r2SCAN+rVV10 shifted to the HSE06 gap gives KTlReBr6 in #163 a refractive index at 589 nm (across c) of 2.15 and a refractive index at 589 nm (along c) of 2.17.
r2SCAN+U+rVV10 shifted to the HSE06 gap predicts that CsMnInCl6 in #149 has a refractive index at 589 nm (across c) of 1.70 and a refractive index at 589 nm (along c) of 1.69.